{"compound": "amorphous gallium-zinc oxide (1:1 Ga:Zn)", "system": "O atom (neighbours Ga at 1.82 Å (which has 3 O), Ga at 1.86 Å (4 O), Zn at 2.00 Å (4 O); 2.88 Å from the defect) at an O vacancy holding one H (charge 0; as H on metal; the missing O was bonded to 1 Ga and 2 Zn; nearest metals Zn at 1.5 Å, Zn at 2.1 Å, Ga at 2.7 Å, Ga at 3.0 Å and Ga at 3.4 Å)", "method": "LAK on r2SCAN geometries", "remark": "a learned potential made the glass; this form is never the stable one in HSE06", "s-like net spin within the atom's PAW radius [electrons]": 0.006, "p-projected spin density integrated over the atomic PAW sphere [electrons]": 0.084}
{"compound": "gaseous Sn(allyl)", "system": "name: (allyl)tin", "method": "ωB97M-V without VV10//ωB97X-D3(BJ)", "net dipole moment [D]": 0.70}
{"compound": "Si-O bond breaking by HF in the water-solvated Si(CH3)3-OSiH3 cluster model of a low-permittivity organosilicate", "system": "extra explicit waters: 3, etchant: 1 M, mechanism: associative", "method": "DLPNO-CCSD(T)/CBS//B3LYP-D4 plus ωB97M-V/SMD solvation", "remark": "this method missed its lab check; the change with temperature is unreliable", "log10 of the Eyring rate constant per bond (s⁻¹) at 80 °C and 1 M etchant": -6.6}
{"compound": "gas-phase EI fragmentation CClBr + e⁻ → [CCl]⁺ + Br + 2e⁻", "method": "PBE0-D3(BJ)//ωB97X-D3(BJ)", "thermochemical threshold at 0 K [eV]": 11.75}
{"compound": "a rearranged form of fluorinated rutile TiO2(110), with terminal F and bridging F, after adsorbing 3.5 HF per nm²", "system": "1.15 nm² cell", "method": "r2SCAN+rVV10", "remark": "a rebuilt layer, which a real surface needn't reach; sensitive to the slab's thickness", "Q_Bader (mean) of added H bound to 1 O [e]": 0.69, "⟨d(H–O)⟩ for added H bonded to 1 O [Å]": 0.996}
{"compound": "o-HfO2", "space_group": "Pca2_1", "system": "H interstitial, μ_tot(q = 0) = 1 μB, μ_tot(q = -1) = 0 μB, q = 0 in a metastable atomic configuration", "method": "r²SCAN", "remark": "one charge is never the lowest (negative U); such energies were too low in their lab check", "vertical emission energy for radiative electron capture at charge state 0 [eV]": 0.80, "vertical excitation energy from the defect level to the CBM, initial charge state -1 [eV]": 4.71, "vertical emission energy for radiative hole capture at charge state -1 [eV]": 0.22, "Franck-Condon photoionization energy for hole release from charge 0 [eV]": 4.14}
{"compound": "wurtzite AlN with Zn on 16.7% of the cation sites and Zr on 16.7% of the cation sites", "system": "(0001) film at -1% biaxial strain, one quasi-random Al32Zn8Zr8N48 cell", "method": "r2SCAN+rVV10", "average Born effective charge of Al perpendicular to the c axis [e]": 2.64, "mean Born dynamical charge of Al along [0001] or [001] (c axis) [e]": 2.75, "average Born effective charge of Zn perpendicular to the c axis [e]": 1.81, "mean Born dynamical charge of Zn along [0001] or [001] (c axis) [e]": 1.95, "average Born effective charge of Zr perpendicular to the c axis [e]": 3.95, "mean Born dynamical charge of Zr along [0001] or [001] (c axis) [e]": 4.26}
{"compound": "initially clean wurtzite ZnO(10-10) surface after adsorption of 3.0 HBr molecules per nm²", "system": "A = 1.34 nm² per surface cell", "method": "r2SCAN+rVV10", "VBM of the upper half of the slab vs. vacuum [eV]": -6.74, "conduction band minimum of the slab's upper half relative to vacuum [eV]": -4.99}
{"compound": "clean Mo(110) surface", "system": "MoOCl4 adsorbed on a full inhibitor layer of (dimethylamino)trimethylsilane (bound by SiMe3(NMe2) → SiC5H14N* + ½ H2; 2.0 per nm²), less one molecule per cell,, 1.54 nm² supercell, gas pressure 10 Pa", "method": "transition-state theory on rev-vdW-DF2//r2SCAN+rVV10", "remark": "not checked against measurements; with estimated vibrations", "log10 θeq of the intact molecule at 400 °C, neglecting reactions": 0.0}
{"compound": "isolated system of one neutral hydrogen atom and one neutral iron atom", "system": "lowest electronic state found, head-on collision, vs. center-of-mass energy", "method": "scalar-relativistic Hartree-Fock", "remark": "not checked against measurements", "distance of closest approach at 1000 eV [Å]": 0.1528, "distance of closest approach at 3000 eV [Å]": 0.0750}
{"compound": "NH2⁻ formation via the gas-phase ion-pair process Bi(NH2) + e → NH2⁻ + Bi⁺ + e", "method": "r2SCAN-D4//ωB97X-D3(BJ)", "remark": "not checked against measurements; an atom's spin-orbit lowering may be too small", "thermochemical threshold at 0 K [eV]": 8.91}
{"compound": "Ni at the (10-12)[1-210] symmetric tilt grain boundary of hcp Ru", "system": "most compressed Ru substitutional site, solute coverage 1/0.69 nm⁻²", "method": "r²SCAN", "remark": "this method missed its lab check", "segregation energy ΔE_seg from a bulk Ru substitutional site (negative if bound) [eV]": -0.56}
{"compound": "IrSi", "space_group": "Pnma", "system": "0.2 at% Si above stoichiometry", "method": "RPBE + dilute-defect thermodynamics", "remark": "the same calculation in r2SCAN missed its lab check on diffusion in compounds; the perfect crystal would probably distort at 0 K; a lower path may exist; the crystal distorts easily, so it may depend on the cell; may not be converged with the cell's size", "Ea^eff (V_Ir, a axis, 300 °C), formation + migration [eV]": 2.78, "Ea^eff (V_Si, a axis, 300 °C), formation + migration [eV]": 4.71, "apparent a-axis diffusion activation energy at 300 °C, Ir antisite–vacancy complex mechanism, formation plus migration [eV]": 9.17, "apparent a-axis diffusion activation energy at 300 °C, Si antisite–vacancy complex mechanism, formation plus migration [eV]": 3.01, "effective Ea of diffusion by the divacancy mechanism at 300 °C, a direction, sum of formation and migration energies [eV]": 4.65, "Q_eff (E_f + Em) for diffusion via Ir interstitials, ∥ a, 300 °C [eV]": 5.36}
{"compound": "aqueous cleavage of the Si-O bond of Si(OH)2-O in the ring Si(OH)2O(SiH2O)4 (a cluster model of SiO2) by HF2⁻", "system": "extra explicit waters: 3, etchant: 1 M, mechanism: associative", "method": "ωB97M-V/C-PCM//B3LYP-D4", "remark": "this method missed its lab check", "ΔG‡ at 25 °C (maximum rise in G from the reactants or any prior minimum) [kJ/mol]": 49.1, "log10 of the Eyring rate constant per bond (s⁻¹) at 25 °C and 1 M etchant": 4.2}
{"compound": "w-AlN:B with B at 6.25% of cation sites", "system": "fully relaxed, single Al45B3N48 SQS", "method": "r2SCAN+rVV10", "average Bader charge of Al [e]": 2.50, "average Bader charge of B [e]": 2.19, "average Bader charge of N [e]": -2.48}
{"compound": "amorphous gallium-zinc oxide (1:5 Ga:Zn)", "system": "Zn atom (neighbours O at 1.89, 1.98, 1.99 and 2.14 Å; H at 1.71 Å; nearest metal Zn at 2.77 Å; 1.71 Å from the defect) at interstitial H (charge 0; as H on metal; nearest metals Zn at 1.7 Å, Zn at 1.7 Å, Zn at 2.4 Å, Ga at 3.0 Å and Ga at 3.3 Å)", "method": "LAK on r2SCAN geometries", "remark": "a learned potential made the glass; the isotropic part lacks core polarization; this form is never the stable one in HSE06", "a_iso(⁶⁷Zn) [MHz]": -46.4, "⁶⁷Zn hyperfine principal value (smallest in magnitude) [MHz]": -22.9, "zinc-67 principal hyperfine parameter A of intermediate magnitude [MHz]": -54.6, "⁶⁷Zn hyperfine coupling Azz (largest-magnitude principal value) [MHz]": -61.8}
{"compound": "fragmentation of an isolated Ru(CO)2(PH3) molecule into Ru(CO)2⁻ and PH3 upon electron attachment", "method": "r2SCAN-D4//ωB97X-D3(BJ)", "remark": "not checked against measurements", "thermochemical threshold at 0 K [eV]": -0.06}
{"compound": "w-GaN:Yb with Yb at 25% of cation sites", "system": "0 GPa, Ga36Yb12N48 quasirandom supercell, single configuration, one polar domain", "method": "GGA-PBEsol", "remark": "not checked against measurements", "elastic constant C11 [GPa]": 262, "elastic constant C12 [GPa]": 129, "elastic constant C13 [GPa]": 114, "elastic constant C33 [GPa]": 241, "elastic constant C44 [GPa]": 70}
{"compound": "surface reaction CH3CNCH3(ads) → CH3NCCH2(ads) + H(ads) on ScSi(010) with mixed Sc/Si termination (c < a < b)", "method": "rev-vdW-DF2", "remark": "this method missed its lab check; the program warned about an electronic state", "activation energy from the adsorbed reactant [eV]": 0.74}
{"compound": "t-HfO2 (space group P42/nmc) with 3.12% Ca on cation sites, 1.56% compensating V_O and 1.56% uncompensated V_O, each per O site", "system": "fully relaxed, single Hf31CaO62 SQS", "method": "r2SCAN+rVV10", "remark": "not checked against measurements; the tetragonal cell is distorted, and is tetragonal only on average", "min(apc, bpc, cpc) [Å]": 5.063, "intermediate pseudocubic lattice parameter [Å]": 5.072, "longest pseudocubic axis [Å]": 5.158}
{"compound": "O-vacancy defect near the interface of an amorphous Al2O3 film on amorphous In3GaZn2O8", "system": "interface 1, depth 5.2 Å into a-Al2O3, 4 aluminum neighbors", "method": "HSE", "remark": "one site in one model; one charge is only metastable; a nearby site is lower; a lower state of another sort isn't counted; a lower structure may be missing; this method missed its lab check", "ε(+2/+1) − E_VBM, a-In3GaZn2O8 [eV]": 3.89, "CTL (+2/+1) depth below the a-In3GaZn2O8 CBM [eV]": -1.62, "ε(+2/+1) − E_VBM, a-Al2O3 [eV]": 3.97, "CTL (+2/+1) depth below the a-Al2O3 CBM [eV]": 1.46, "ε(+2/0) − E_VBM, a-In3GaZn2O8 [eV]": 3.52, "CTL (+2/0) depth below the a-In3GaZn2O8 CBM [eV]": -1.26}
{"compound": "gas-phase dissociative electron attachment e⁻ + [AlMe2Cl]2 → AlMe2Cl⁻ + AlMe2Cl", "method": "B2GP-PLYP-D3(BJ)//ωB97X-D3(BJ)", "remark": "not checked against measurements", "thermochemical threshold at 0 K [eV]": 1.05}
{"compound": "TMS-functionalized α-cristobalite SiO2(101) with 2.4 O-TMS and 2.4 OH per nm²", "system": "surface O atom (bonded to H and Si, and to Al of the adsorbate; 3.4 Å below the adsorbate-free surface's top heavy atom) beside intact adsorbed AlMe2Cl, areal coverage of 0.61 per square nanometer", "method": "HSE06 ΔSCF on r2SCAN+rVV10 geometries", "remark": "its lab check passed, but had no case like this; one of several forms of this termination", "oxygen 1s ionisation energy referred to the adsorbate-free surface's vacuum level after calibration against a single measured line [eV]": 539.15, "binding energy offset of the oxygen 1s photoemission peak from the substrate's own peak [eV]": 1.92}
{"compound": "5-layer stack of MoS2 in AbA CaC AbA BaB AbA stacking", "system": "sites labeled bottom to top, uppercase for anions and lowercase for cations", "method": "rev-vdW-DF2 with spin-orbit coupling", "remark": "not checked against measurements", "conduction band minimum at 0.53 of the way along Γ–K relative to the top vacuum level [eV]": -4.624, "CBM weight on layer 1 from the bottom [%]": 10, "CBM weight on layer 2 from the bottom [%]": 34, "CBM weight on layer 3 from the bottom [%]": 30, "CBM weight on layer 4 from the bottom [%]": 18, "CBM weight on layer 5 from the bottom [%]": 7}